PBEsol run on In₃AuSn [Cm], biaxially strained by -1.2% in the (001) plane finished: lattice parameter along the a axis = 21.85 Å, b lattice parameter = 3.455 Å, lattice parameter c = 3.162 Å, mass per unit volume = 9.214 g cm⁻³, average distance from each atom to its closest neighbor = 2.986 Å, minimum first-shell distance around Sn = 3.104 Å
PBEsol run on CoFe [Pm-3m], +2% uniaxial deformation along [111] finished: lattice parameter along the a axis = 2.808 Å, mass per unit volume = 8.613 g cm⁻³, average distance from each atom to its closest neighbor = 2.418 Å, minimum first-shell distance around Co = 2.418 Å, distance from cobalt to the furthest atom in its first coordination sphere = 2.471 Å, average lateral strain = -0.442 %; vs expt.: unstrained CoFe (CsCl type, Pm-3m): a = 2.857 Å; unstrained CoFe (wairauite, Pm-3m): density 8.2 g/cm³
PBEsol run on MnFe₅Ni₆ [P4/mmm], biaxially strained by -2% in the (001) plane finished: lattice parameter along the a axis = 2.410 Å, lattice parameter c = 21.65 Å, mass per unit volume = 9.062 g cm⁻³, average distance from each atom to its closest neighbor = 2.410 Å, minimum first-shell distance around Mn = 2.410 Å, distance from manganese to the furthest atom in its first coordination sphere = 2.462 Å
PBEsol run on gamma-Nb₅Si₃, biaxially strained by -2% in the (11-20) plane finished: lattice parameter along the a axis = 7.423 Å, lattice parameter c = 5.117 Å, mass per unit volume = 7.336 g cm⁻³, average distance from each atom to its closest neighbor = 2.567 Å, minimum first-shell distance around Nb = 2.553 Å, distance from niobium to the furthest atom in its first coordination sphere = 3.266 Å; vs expt.: unstrained Nb5Si3 (hexagonal, P63/mcm): a = 7.521, c = 5.238 Å (stabilized by carbon, nitrogen and boron), density 7.05 g/cm³ (stabilized by carbon, nitrogen and boron)